formula & symmetry & system & functional & remark & binding energy (positive if they attract) [eV] \\
\hline
Cu & Fm-3m & substitutional-interstitial Ni-H pair (Ni on the Cu site), 108-site supercell, 3.14 Å apart, sharing 3 host neighbours, H beside 6 Cu & r²SCAN & not checked against measurements & -0.026 \\
Mo & Im-3m & C-H interstitial pair, 108-site supercell, 3.92 Å apart, sharing 1 host neighbour, C beside 6 Mo, H beside 4 Mo & PBEsol on rescaled r²SCAN geometries & not checked against measurements; the interaction reaches far, so further shells and periodic images may matter & 0.102 \\
Ru & P6$_{3}$/mmc & substitutional-interstitial Mn-C pair (Mn on the Ru site), 96-site supercell, 1.97 Å apart, sharing 4 host neighbours, C beside 5 Ru & PBEsol on rescaled r²SCAN geometries & not checked against measurements; the functionals find different magnetic states & 0.392 \\